Nb4AuGaC2 (P-6m2), 197Au Mössbauer spectrum; r²SCAN; quadrupole splitting ΔE_Q of Au -3.60 mm/s; zz component of the Au electric-field-gradient tensor in its principal axis system -33.9 ×10²¹ V/m²; asymmetry parameter of the electric field gradient at Au 0.00
PbIrGd2 (P4/mmm), Ir-193 Moessbauer spectrometry; r²SCAN; quadrupole splitting ΔE_Q of Ir 0.75 mm/s; zz component of the Ir electric-field-gradient tensor in its principal axis system 4.88 ×10²¹ V/m²; asymmetry parameter of the electric field gradient at Ir 0.00
AlAu4Ti3 (I4/mmm), Au-197 Moessbauer spectrometry; r²SCAN; quadrupole splitting ΔE_Q of Au 0.40 mm/s; zz component of the Au electric-field-gradient tensor in its principal axis system 3.54 ×10²¹ V/m²; asymmetry parameter of the electric field gradient at Au 0.58
Ba8IrPtAu2 (P2/m), 197Au Mössbauer spectrum; r²SCAN; quadrupole splitting ΔE_Q of Au 0.94 mm/s; zz component of the Au electric-field-gradient tensor in its principal axis system 8.41 ×10²¹ V/m²; asymmetry parameter of the electric field gradient at Au 0.55
IrTa8Ti2 (C2/m), Ir-193 Moessbauer spectrometry; r²SCAN; quadrupole splitting ΔE_Q of Ir 0.57 mm/s; zz component of the Ir electric-field-gradient tensor in its principal axis system 3.67 ×10²¹ V/m²; asymmetry parameter of the electric field gradient at Ir 0.25
orthorhombic iridium(VI) fluoride, Ir-193 Moessbauer spectrometry; r²SCAN+rVV10; quadrupole splitting ΔE_Q of Ir 0.07 mm/s
AuPt8Fe2 (C2/m), Au-197 Moessbauer spectrometry; r²SCAN; quadrupole splitting ΔE_Q of Au -0.44 mm/s; zz component of the Au electric-field-gradient tensor in its principal axis system -4.12 ×10²¹ V/m²; asymmetry parameter of the electric field gradient at Au 0.21
NiIr4 (I4/m), 193Ir Mössbauer spectrum; r²SCAN; quadrupole splitting ΔE_Q of Ir -0.78 mm/s; zz component of the Ir electric-field-gradient tensor in its principal axis system -4.42 ×10²¹ V/m²; asymmetry parameter of the electric field gradient at Ir 0.95
AuNi3Y2Si4 (P-4m2), Au-197 Moessbauer spectrometry; r²SCAN; quadrupole splitting ΔE_Q of Au -0.62 mm/s; zz component of the Au electric-field-gradient tensor in its principal axis system -5.85 ×10²¹ V/m²; asymmetry parameter of the electric field gradient at Au 0.00
In3Au2IrYGd2 (Amm2), Ir-193 Moessbauer spectrometry; r²SCAN; quadrupole splitting ΔE_Q of Ir 2.23 mm/s; zz component of the Ir electric-field-gradient tensor in its principal axis system 14.0 ×10²¹ V/m²; asymmetry parameter of the electric field gradient at Ir 0.47
SnAuY2 (Amm2), Au-197 Moessbauer spectrometry; r²SCAN; quadrupole splitting ΔE_Q of Au -1.05 mm/s; zz component of the Au electric-field-gradient tensor in its principal axis system -9.10 ×10²¹ V/m²; asymmetry parameter of the electric field gradient at Au 0.73
AuFr2As (Cmcm), Au-197 Moessbauer spectrometry; r²SCAN+rVV10; quadrupole splitting ΔE_Q of Au -5.75 mm/s; zz component of the Au electric-field-gradient tensor in its principal axis system -54.1 ×10²¹ V/m²; asymmetry parameter of the electric field gradient at Au 0.11
Ir6Y2B (Fm-3m), Ir-193 Moessbauer spectrometry; r²SCAN; quadrupole splitting ΔE_Q of Ir -1.49 mm/s; zz component of the Ir electric-field-gradient tensor in its principal axis system -9.67 ×10²¹ V/m²; asymmetry parameter of the electric field gradient at Ir 0.00
InAuNb2 (I4/mmm), Au-197 Moessbauer spectrometry; r²SCAN; quadrupole splitting ΔE_Q of Au -2.72 mm/s; zz component of the Au electric-field-gradient tensor in its principal axis system -25.7 ×10²¹ V/m²; asymmetry parameter of the electric field gradient at Au 0.00
Al4AuPt3Y2 (P-4m2), Au-197 Moessbauer spectrometry; r²SCAN; quadrupole splitting ΔE_Q of Au 0.30 mm/s; zz component of the Au electric-field-gradient tensor in its principal axis system 2.86 ×10²¹ V/m²; asymmetry parameter of the electric field gradient at Au 0.00
MgNbAu2 (P4/mmm), 197Au Mössbauer spectrum; r²SCAN; quadrupole splitting ΔE_Q of Au -0.24 mm/s; zz component of the Au electric-field-gradient tensor in its principal axis system -2.25 ×10²¹ V/m²; asymmetry parameter of the electric field gradient at Au 0.00